compound, symmetry, case, theory, remark, result
LiPd7, Fm-3m, (331) slab, r²SCAN, -, surface energy 1.68 J/m²
KZn4As2P, P4/mmm, -, HSE, -, calculated VBM–CBM gap 0.69 eV
MgZr3N4, I4/mmm, -, r²SCAN, -, net spin moment 0.00 μ_B/atom
inverse perovskite Dy3InN, -, -, r²SCAN, -, rigidity modulus 72 GPa; modulus of elasticity 172 GPa
ZnC4N2H14Br4, P21/c, (010) surface, r²SCAN+rVV10, the crystal distorts in a learned potential, semilocal EA 3.26 eV; IE (semilocal DFT) 6.69 eV
AuIn31Te16Se32, Cm, -, r²SCAN+rVV10, -, volume per atom 33.5 Å^3/atom
Ba4Au7AlF32, P1, -, r²SCAN, -, ΔEf -2.32 eV per atom
kesterite Ag2ZnGeS4, -, neutral Ag-site vacancy, r²SCAN, -, ΔM_tot per vacancy 0.00 μ_B
Ta3Zn3C, Fd-3m, -, r²SCAN, -, rigidity modulus 126 GPa; modulus of elasticity 309 GPa
chalcopyrite BeSiAs2, I-42d, -, r²SCAN+rVV10, -, energy cost of the most favourable interchange of two atoms of different species 0.99 eV
Li2HgSiO4, I-42m, -, r²SCAN+rVV10, -, ρ 5.84 g/cm3; decomposition energy (negative if stable) 20 meV atom⁻¹; cohesion energy 4.69 eV per atom
Ba6Y2Al4O15, P2/c, -, r²SCAN, -, ΔEf -3.33 eV per atom
Y2(CN2)3, R-3c, -, r²SCAN, -, ΔEf -0.93 eV per atom
SrNi3B, Imma, -, r²SCAN+rVV10, -, calculated VBM–CBM gap 0.00 eV
SrPd6Ga4, P-6m2, "neutral Ga-site vacancy, Ga-rich", r²SCAN, -, energy of formation 1.84 eV
RhPd5, P-3m1, -, r²SCAN+rVV10, -, ΔEf 0.03 eV per atom
Fe5Ir, Cmmm, (021) slab, r²SCAN, -, work function φ 4.04 eV
LaPr3, I4/mmm, -, r²SCAN, -, rigidity modulus 11 GPa; modulus of elasticity 30 GPa
Mn2Al3, P4132, -, r²SCAN, -, highest magnetic moment on any atom 2.67 μ_B; spontaneous magnetization 0.00 T; absolute spin polarisation at the Fermi level 0.00 %; ferromagnetic stabilization energy relative to the lowest competing magnetic order -131 meV per magnetic atom
Y2Cu7, R-3m, -, r²SCAN, -, "signed spin polarisation of the current (majority +, minority −) 0.00 %; lowest plasma frequency ωp along any direction 3.48 eV; intraband plasma frequency maximised over crystal directions 4.51 eV; ρ × λ 13.7 10⁻¹⁶ Ω m²; best-axis ρλ product 11.2 10⁻¹⁶ Ω m²; highest ρλ among the transport axes 15.4 10⁻¹⁶ Ω m²"
NaInS2, R-3m, neutral In vacancy, r²SCAN, -, ΔM_tot per vacancy 1 μ_B
HfTaB2, Pmmn, -, r²SCAN, -, K0 240 GPa
Sr3GeO, Pnma, interstitial Si, the study of a defect in DD-RSH-CAM (with r²SCAN+rVV10's lattice and size correction), -, "acceptor charge transition level (CTL) of the defect above EV in DD-RSH-CAM 0.05 eV; distance of the deepest charge transition level from the closer band edge, calculated with DD-RSH-CAM 0.21 eV"
Sr2Ca2In2N, I41/amd, (100) slab, r²SCAN, -, surface energy 0.67 J/m²